According to DFT-r2SCAN, dicobalt arsenide (#38) has a ρλ product along the least favorable axis of 74.0 ×10⁻¹⁶ Ω m².
According to DFT-r2SCAN, the 155Gd Mössbauer resonance in GdMgAg (#189) has a δ(Gd) relative to the SmPd3 source of 0.29 mm/s.
At the r2SCAN+rVV10 level, K4Ac3US8 (#166) shows a minimum uranium–sulfur bond distance d_min of 2.88 Å, a minimum actinium–sulfur bond distance d_min of 2.98 Å and a minimum potassium–sulfur bond distance d_min of 3.23 Å.
At the r2SCAN+rVV10 level, RbYSnCl6 (#149) shows a heat of formation of -2.1 eV per atom.
At the r2SCAN+rVV10 level, C6H3B3F9K3 (P-1) shows an effective mass of electrons at an angle of 18° to [101] of 12 m0, an effective mass of electrons at an angle of 13° to [11−1] of 24 m0 and an effective mass of electrons at an angle of 25° to [1−10] of 36 m0.
At the r2SCAN+rVV10 level, C19H3Cl9N2S2 (#2) shows a computed Eg^dir of 1.95 eV.
At the DFT-r2SCAN level, Ba3YNb2O9 (#164) shows an occupation n_5p per Ba atom of 5.9, a band center ε_5p − EF of occupied Ba states of -14.10 eV, an occupation n_4d per Y atom of 1.3, a band center ε_4d − EF of occupied Y states of -5.60 eV, an occupation n_4d per Nb atom of 2.7 and a band center ε_4d − EF of occupied Nb states of -6.14 eV.
At the DFT-r2SCAN level, Ba4AlIr2O10 (Cmc21) shows an electron effective mass along the c axis of 7.5 m0, an electron effective mass along [100] of 9.0 m0 and an electron effective mass along b of 49 m0.